(213̄4) twin boundary in hexagonal close-packed hafnium by PBEsol + Landauer transport (remark: the same calculation in r2SCAN missed its lab check) => resistance–area product (RA) 2.07 fΩ m², 1 − T̄ (T̄ = mean electron transmission probability) 53.3 %, Landauer G/A 0.2578 ×10¹⁵ S/m²
theta-Al2O3 (space group C2/m), Mg on Al's site next to Si on Al's site, in its lowest form at each charge by r2SCAN meta-GGA (remark: not checked against measurements) => relaxation volume ΔV_rel of the 0 charge state 2.9 Å³, formation energy sensitivity to equibiaxial tensile strain in the (001) plane for the defect with charge 0, ∂E_form/∂ε -86 meV/%, strain derivative of the defect formation energy under uniaxial tension along [100], charge state 0 -29 meV/%
a-In-Ga-O (cation ratio In:Ga = 1:1), Ga atom (neighbours O at 1.83, 1.85 and 1.89 Å; H at 1.65 Å; nearest metal Ga at 3.19 Å; 1.64 Å from the defect) at an O vacancy holding one H (charge +1; as H on metal; the missing O was bonded to 1 In and 2 Ga; nearest metals Ga at 1.6 Å, In at 2.2 Å, Ga at 2.8 Å, In at 3.4 Å and Ga at 3.6 Å) by HSE06 on r2SCAN geometries (remark: such values missed their lab check; a learned potential made the glass; includes a lasting rearrangement of the glass) => gallium-71 quadrupolar coupling C_Q 12.9 MHz, quadrupolar asymmetry 0.27
MgF₂ (space group No. 136), rutile-type structure, uniaxial tension along [110], other stresses relaxed by HSE06 on r2SCAN geometries (remark: past the first instability in r2SCAN; on a coarse k-mesh that may miss the band edges) => band-gap energy at the highest point of the r2SCAN stress–strain curve 8.78 eV
cubic In₂O₃, substitutional Ca impurity at the In site (CaIn), In site surrounded by 6 O atoms averaging 2.18 Å away, m_tot(q = 0) = 1 μB, m_tot(q = -1) = 0 μB by HISS (remark: the same atoms are lower as another defect; such values missed their lab check) => energy of the effective phonon mode at charge 0, 1D configuration coordinate for the 0/-1 transition 26 meV, Franck–Condon energy E_FC in final charge state -1, from the ground-state geometry of initial charge state 0 1.48 eV, Huang–Rhys factor in charge state -1, starting from the geometry of charge state 0 42, energy of the effective phonon mode at charge -1, 1D configuration coordinate for the 0/-1 transition 33 meV, emission FWHM at 0 K for electron capture in charge state 0 0.52 eV
ZrSi2 (space group Cmcm), Rh migration by the vacancy mechanism, on Si's site, paired with a vacancy of Si, axes c < a < b by PBEsol on r2SCAN geometries (remark: the same calculation in r2SCAN missed its lab check) => diffusion activation energy at constant vacancy concentration 1.72 eV
AlN, substitutional As impurity at the N site (AsN), total magnetic moment 1 μB for q = +1 and 0 μB for q = 0 by HISS (remark: such values missed their lab check) => vertical photoluminescence energy for electron capture at charge +1 4.05 eV, vertical optical transition energy for electron ionization at q = 0 5.83 eV, vertical transition energy for radiative hole capture, initial charge state 0 0.79 eV, vertical optical ionization energy, hole to the valence band, initial charge state +1 2.57 eV
H-free amorphous silicon oxycarbide with 9 at.% C (Si₄₂C₁₀O₆₄ model), reaction Si-O + H2S → Si-SH + H-O of one molecule with one Si-O bond, one bond selected for low TS and product energies, r = 1.67 Å, CN(attacked Si) = 4 O, CN(leaving O) = 2 Si, angle at the leaving atom 133° by PBE0-D3(BJ) on r2SCAN+rVV10 geometries (remark: the same calculation in r2SCAN+rVV10 missed its lab check on reaction energies; the glass is a bond-switching model) => reaction energy ΔE referenced to the isolated molecule and the bare glass, negative if favorable -1.10 eV
In diffusion in Cu (bulk) by DFT (PBEsol) (remark: the same calculation in r2SCAN missed its lab check) => overall diffusion activation energy (migration plus any defect formation) 1.79 eV
isolated Mg atom adsorbed at the B-type ledge of Ir(111) (triangular microfacet geometry) by r2SCAN+rVV10 (remark: this method missed its lab check on barriers; the program warned about an electronic state) => upper-terrace diffusion barrier (hopping) 0.140 eV, E_a for hopping along the step foot 0.273 eV, hopping barrier for interlayer transport down the step, measured from the upper-edge site 0.417 eV, Ehrlich–Schwoebel barrier for hopping (step-descent saddle energy minus terrace saddle energy) 0.352 eV
substrate-free Hf₀.₅Zr₀.₅O₂ film with a thickness of 10 cation layers, cut parallel to the (111) plane of the polar Pca21 crystal, polar along c, Hf and Zr ordered in alternate layers, positive face with 4 adsorbed H₂O minus 1 H⁺, negative face with 4 adsorbed H₂O plus 1 H⁺, all per 45 Å² by r2SCAN on r2SCAN+rVV10 geometries (remark: not checked against measurements) => specific surface energy (mean of both faces, relative to the crystal and free H2O at 0 K) -0.33 J m⁻², E_rel w.r.t. monoclinic P21/c bulk and H₂O(g) at 0 K 8.4 meV per cation, polymorph energy of the bulk from which the slab was cut, measured from the monoclinic (P21/c) bulk 54.6 meV per cation, reaction energy ΔE_rxn for H₂O uptake (per cell, bare-film reference, negative if downhill) -10.672 eV
a single Co adatom on Al(111) with Ga in a quarter of its top layer by transition-state theory on RPBE with r2SCAN+rVV10's prefactor (remark: not checked against measurements; the adatom is metastable, as it's lower once it enters or rearranges the surface; functionals disagree on its spin; the added element's arrangement is assumed) => surface-diffusion hop rate per path, lowest-barrier direction, 25 °C 2.6e+06 s⁻¹, surface-diffusion hop rate per path, lowest-barrier direction, 100 °C 4.5e+07 s⁻¹, surface-diffusion hop rate per path, lowest-barrier direction, 250 °C 1.2e+09 s⁻¹, surface-diffusion hop rate per path, lowest-barrier direction, 400 °C 7.1e+09 s⁻¹
the gas-phase protolysis Ta(OH)3F2 + H2O → Ta(OH)4F + HF by ωB97X-D3(BJ) => d(Ta-F) for the reacting bond of reactant 1 1.92 Å, Mayer bond order of the reacting Ta-F bond in the first reactant 0.91, Ta Hirshfeld charge (first reactant) 0.92 e, length of the reacting H–O bond in the second reactant 0.96 Å, BO_Mayer(H–O) of the reacting bond in reactant 2 1.00
GaS multilayer of 4 layers with stacking sequence AbbA, BccB, CbbC, BaaB, anion positions in capital letters, lowest atomic plane first by DFT-LDA (remark: not checked against measurements) => mean on-site electrostatic potential of layer 2 with respect to that of layer 1 (layers labeled from the bottom) -17.4 mV, mean on-site electrostatic potential of layer 3 with respect to that of layer 2 (layers labeled from the bottom) 0.7 mV, mean on-site electrostatic potential of layer 4 with respect to that of layer 3 (layers labeled from the bottom) -30.1 mV
RuO2 (space group P42/mnm), B migration by the interstitial mechanism, in the fastest direction, along [001] by PBEsol + harmonic transition-state theory on rescaled r2SCAN geometries and vibrations (remark: not checked against measurements; run without spin, though r2SCAN would give the crystal moments) => log₁₀ D (D in m²/s) at 100 °C -23.9, log₁₀ D (D in m²/s) at 400 °C -15.9, log₁₀ D (D in m²/s) at 800 °C -12.2, activation energy for diffusion from the Arrhenius slope at 400 °C 1.32 eV, log10 of the diffusion pre-exponential factor D_0 (m²/s) at 400 °C -6.0
the reaction Mo(CH2CHCH2)Cp(CO)2* + H* → MoCp(CO)2* + CH3CHCH2* on Mo(111) by rev-vdW-DF2 (remark: the saddle is only one stage's, and another may be higher; the barrier may be far too high, as the path may not begin at the reactant's lowest pose; DFT didn't follow the whole path) => d(Mo–C) at the transition state for the bond being cleaved 3.17 Å, carbon-hydrogen distance in the activated complex (bond being formed) 1.13 Å, modulus of the imaginary harmonic frequency of the transition structure on a rigid slab 230 1/cm, net charge on the adsorbate at the saddle point (Bader partitioning) -2.46 e, zero-point energy contribution to the forward activation barrier 0.15 eV
a Si vacancy near the interface of HfO2/SiO2 on Si(001), 1.7 Å into the Si from interface 1, the upper (001) face of Si against SiO2, at a site bonded to 4 Si by TASK (remark: one site in one model; shallow levels aren't counted; a nearby site is lower; a lower state of another sort isn't counted; the defect moves or rebonds away from this site; includes a wider rearrangement of the stack) => stable charge state at the Si VBM 1 e, equilibrium charge state at E_F = E_C in Si -1 e
β-Si₃N₄, C–Ti defect pair (CSi–TiSi), total magnetic moment 1 μB for q = -1 and 0 μB for q = -2, metastable configuration at q = -1 by r2SCAN meta-GGA (remark: the spin is unsure; such values missed their lab check) => Franck–Condon energy E_FC in final charge state -1, from the ground-state geometry of initial charge state -2 1.31 eV, Huang–Rhys factor in charge state -1, starting from the geometry of charge state -2 28, energy of the effective phonon mode at charge -1, 1D configuration coordinate for the -1/-2 transition 42 meV, Franck–Condon energy E_FC in final charge state -2, from the ground-state geometry of initial charge state -1 1.33 eV, Huang–Rhys factor in charge state -2, starting from the geometry of charge state -1 19, energy of the effective phonon mode at charge -2, 1D configuration coordinate for the -1/-2 transition 65 meV
C on O's site near the interface of amorphous SiO₂ on amorphous InGaZnO₄ (model 2), at a depth of 1.7 Å in amorphous SiO₂ from interface 1 by r2SCAN meta-GGA (remark: one site in one model; a metastable level in HSE06; includes a wider rearrangement of the stack; an unsure charge correction; the same calculation in HSE06 missed its lab check) => trap energy E_T − E_V for the +4/+3 transition, with respect to the a-InGaZnO₄ valence band 1.17 eV, trap energy E_T − E_V for the +3/+2 transition, with respect to the a-InGaZnO₄ valence band 1.07 eV
amorphous GeSe₂ network, one Kr atom, diffusion bottleneck in a single cell, its center 2.23 Å from the closest atom of the guest-free glass, closest contact d(Kr–Se) = 3.14 Å by r2SCAN+rVV10 (remark: not checked against measurements; a learned potential made the glass; counted from a lower form of the glass) => diffusion barrier (highest point on the lowest-barrier path through the glass, relative to the lowest-energy site) 1.31 eV
Ce-doped MgZnO₂ (Pmc2₁), 6.25% Ce_Mg, 1.3×10²¹ cm⁻³, ordered alloy, neutral dopants in a periodic supercell, undoped r2SCAN lattice parameters, without SOC by TASK on r2SCAN geometries (remark: not checked against measurements) => E_F − E_C (undoped host with the same number of electrons in jellium) 1.032 eV
amorphous GeSe network, reaction Ge-Se + NH3 → Ge-NH2 + H-Se of one molecule with one Ge-Se bond, one typical site, bond length 2.4 Å, attacked Ge bound to 2 Se and 2 Ge, leaving Se bound to 2 Ge with a bond angle of 96° by transition-state theory on r2SCAN+rVV10 (remark: not checked against measurements; a learned potential made the glass; other bonds change too; may be several orders of magnitude too high; the highest of 2 saddles; includes the molecule's move from another atom, where it may react more easily; rough, as the saddle's unstable mode wasn't resolved; the attacked bond doesn't fully break; no tunnelling or back reaction) => log₁₀ k (k in s⁻¹, from the reactant complex, 25 °C) -15.8
a-Ga-Zn-O (cation ratio Ga:Zn = 5:1), O atom (bonded to 3 Ga; 2.45 Å from the defect) at an O vacancy (charge +2; the missing O was bonded to 3 Ga; nearest metals Ga at 1.8 Å, Ga at 1.9 Å, Ga at 2.6 Å, Ga at 3.2 Å and Ga at 3.3 Å) by r2SCAN meta-GGA (remark: such values missed their lab check; a learned potential made the glass; includes a lasting rearrangement of the glass) => nuclear quadrupole coupling constant C_Q of ¹⁷O 6.63 MHz, quadrupolar asymmetry 0.44
unsupported (1̄11) nanosheet comprising 6 cationic layers of m-Hf₀.₅Zr₀.₅O₂ (P21/c), alternating Hf/Zr cation planes, unpassivated, 1 Zn_Hf + 1 V_O per 44 Å² surface cell, dopants in the subsurface (second) cation layer by r2SCAN on r2SCAN+rVV10 geometries (remark: not checked against measurements) => E_sol relative to wurtzite ZnO (taken up) and monoclinic HfO₂ (given off) 1.718 eV per Zn, E_vac offset change vs. undoped film (dopant-side face − far face) -0.06 eV